First-principles data

adsorbed HCl + adsorbed O → adsorbed OH + adsorbed Cl over Co(0001)
functional: RPBE//rev-vdW-DF2
remark: the path may rise further; only an estimate, as no saddle converged
activation barrier from the separately adsorbed reactants: 0.24 eV

diamond cubic Si, substitutional Zr impurity
functional: DFT-r2SCAN
unpaired electrons (charge +2): 0.0
unpaired electrons (charge +1): 1
unpaired electrons (charge 0): 0.0
local moment on the Zr atom (charge +1, in its PAW sphere): 0.27 μB

amorphous Ta2O5 with 4.7 OH/nm², reaction Ru(tmm)(CO)3 → Ru(tmm)(CO)2* + CO (Ru(tmm)(CO)3 = tricarbonyl(trimethylenemethane)ruthenium) at a full inhibitor layer of acetic acid (bound by AcOH + OH* → C2H3O2* + H2O; 3.9 per nm²), less one molecule per cell,, 1.27 nm² cell, gas at 10 Pa
functional: transition-state theory on ωB97M-V//r2SCAN+rVV10
remark: not checked against measurements; from a constrained structure, not a true saddle; one patch of a glass that a learned potential made; the slab has a lower form; with estimated vibrations
log10 of the rate constant of the reaction from the adsorbed state in s⁻¹ (250 °C): -4.8

aqueous cleavage of the Si-O bond of SiF-O at a corner of the cage Si4O6, whose other corners bear H (a cluster model of SiO2) by F⁻, 3 further explicit waters, etchant at 1 mol/L, associative path
functional: ωB97M-V/C-PCM//B3LYP-D4
remark: this method missed its lab check; rough, as its top isn't a saddle
Gibbs energy barrier at 25 °C (largest rise from the reactants or any minimum reached first): 46.3 kJ/mol
log10 of the Eyring rate per bond in s⁻¹ (25 °C, 1 mol/L of etchant): 4.7

Ta2C (space group P-3m1), solute Ag atoms, rich limits set by the pure elements or spontaneous vacancies, ignoring other compounds
functional: PBEsol on r2SCAN geometries
remark: not checked against measurements; a lower, disordered structure isn't counted; this route is in doubt
equilibrium activation energy of diffusion as an interstitial, from its most stable site (Ta-rich): 6.95 eV
equilibrium activation energy of diffusion as an interstitial, from its most stable site (C-rich): 7.95 eV

(101) face of alpha-cristobalite SiO2 carrying 4.9 hydroxyls per square nanometre as single silanols, C atom (in C7H11NZr; bonded to 3 H and N; one of 2 alike) of the adsorbed product of the step O-Zr(C5H5)(NMe2)2* + H → O-Zr(C5H5)(NMe2)* + HNMe2 (earlier: ZrCp(NMe2)3 binds at O-H and loses NMe2 as HNMe2), coverage 0.61 per nm²
functional: r2SCAN ΔSCF on r2SCAN+rVV10 geometries
remark: not checked against measurements; the product may have lower forms
core-level C 1s binding-energy shift (relative to C bonded to 3 H and N in gaseous ZrCp(NMe2)3): -0.46 eV
initial-state part of the C 1s shift (relative to C bonded to 3 H and N in gaseous ZrCp(NMe2)3): 0.18 eV
final-state (screening) part of the C 1s shift (relative to C bonded to 3 H and N in gaseous ZrCp(NMe2)3): -0.64 eV

the aqueous cleavage of the Si-O bond of Si(OH)3-OAl(OH)2(H2O) (a cluster model of a silicate of Al) by water (helped by H3PO4), 3 further explicit waters, etchant at 1 mol/L, associative path
functional: PBE0-D3(BJ)/SMD//B3LYP-D4
remark: this method missed its lab check; the change with temperature is unreliable; the metal has fewer neighbors than in many solids, so may react far more easily than its film; the metal may hold too few waters; forms with a further bridge, which can be much lower, were left out
log10 of the Eyring rate per bond in s⁻¹ (80 °C, 1 mol/L of etchant): 0.8
log10 of the Eyring rate per bond in s⁻¹ (160 °C, 1 mol/L of etchant): 2.9

polar orthorhombic (Pca21) HfO2 with Ba on 3.12% of the cation sites and compensating vacancies on 1.56% of the O sites, (111) film at +2% biaxial strain, one quasi-random Hf31BaO63 cell, uniform polarization reversal with oxygen crossing the cation planes, through Pbcm
functional: DFT (LDA)
remark: not checked against measurements
switching barrier: 167.7 meV per formula unit
energy of the reversed state relative to the start, with the dopants left in place: 2.5 meV per formula unit
spontaneous polarization (half the charge switched along c): 67.7 μC/cm²

aqueous species Ge(OH)5⁻, trigonal bipyramidal, singlet
functional: B3LYP-D4/C-PCM with 12 explicit outer waters
mean bond length from Ge to hydroxide: 1.854 Å
mean number of hydrogen bonds donated to the outer waters: 4.3
mean number of hydrogen bonds accepted from the outer waters: 6.3

HCO⁺ + F + 2e⁻ channel in electron ionization of gaseous HCOF
functional: ωB97M-V//ωB97X-D3(BJ)
remark: not checked against measurements
thermochemical threshold energy at 0 K: 13.35 eV

elementary step CCHCC* + * → CHC* + C2* on W(110)
functional: harmonic transition-state theory on optB88-vdW//rev-vdW-DF2
remark: the same calculation in rev-vdW-DF2 missed its lab check on barriers
log10 of the forward rate constant in s⁻¹ (200 °C): 9.8
log10 of the forward rate constant in s⁻¹ (300 °C): 10.4
log10 of the forward rate constant in s⁻¹ (400 °C): 10.7
log10 of the backward rate constant in s⁻¹ (300 °C, per site at unit coverages): -0.9

amorphous HfO2 with 6.7 OH/nm², reaction O-H* + HfCp(NMe2)3 → O-Hf(NMe2)3* + CpH (HfCp(NMe2)3 = (cyclopentadienyl)tris(dimethylamido)hafnium), 1.19 nm² cell
functional: rev-vdW-DF2//r2SCAN+rVV10
remark: not checked against measurements; one patch of a glass that a learned potential made
reaction energy (from the separated reactants to the separated products, with the surface annealed): -0.72 eV

gaseous Zn(NHtBu)⁺, singlet, cation of: (tert-butylamido)zinc
functional: B2GP-PLYP-D3(BJ)//ωB97X-D3(BJ)
remark: the ion is at best metastable
electronic energy of the triplet relative to the singlet: 0.29 eV

isolated neutral K–Se atom pair, lowest electronic state found, the interaction energy over the bare nuclei's repulsion
functional: scalar-relativistic r2SCAN
remark: not checked against measurements
screening function (1.1 Å apart): 0.00931
screening function (1.2 Å apart): 0.00668
screening function (1.3 Å apart): 0.00482
screening function (1.4 Å apart): 0.00351
screening function (1.5 Å apart): 0.00258
screening function (1.6 Å apart): 0.00186

amorphous InGaZn4O7 with an amorphous Al2O3 overlayer, added N atom (bonded to 1 O at 1.36 Å and 2 Al at 1.91 to 1.99 Å; 2.4 Å into the amorphous Al2O3 from the interface) at an O vacancy with 2 N in place of 2 O beside it (charge +3; spin moment 1 μB; 1.3 Å into the amorphous Al2O3 from the interface) in a stack
functional: DFT-HSE06
remark: one small model of the interface; includes a wider rearrangement of the stack; atoms move off their sites
intrinsic-atomic-orbital (IAO) charge of N (ground state): -0.30 e

hydrogen interstitial defect in amorphous In-Ga-Zn oxide of metal composition In:Ga:Zn = 10:1:1, 177-atom sample no. 4
functional: DFT-r2SCAN
remark: a learned potential made the glass; not checked against measurements
mean energy over all O sites, relative to the most stable form found (charge +1): 0.91 eV
standard deviation of the energy over all O sites (charge +1): 0.36 eV